Simulation summary

## −3.0% biaxially strained Si(001)-2×1 with H termination, neutral S atom on Si's site, 2.22 nm² supercell
r2SCAN+rVV10 results
remark: a carrier lies partly on the slab's underside
Hirshfeld charge of the S atom (in the fourth atomic layer (under a dimer row)): 0.05 e
Hirshfeld charge of the S atom (in the sixth atomic layer): 0.04 e
Hirshfeld charge of the S atom (in the ninth atomic layer): 0.04 e